r2SCAN+rVV10 predicts that Ba(SCN)Cl·H2O [Pnma] has a band gap pressure coefficient of -18.9 meV/GPa, a theoretical dE_g/d ln V of 0.53 eV and an inverse volume compressibility of 28.2 GPa.
HSE06 hybrid DFT gives AuSe2O5 [C2/c] a theoretical band gap of 1.86 eV.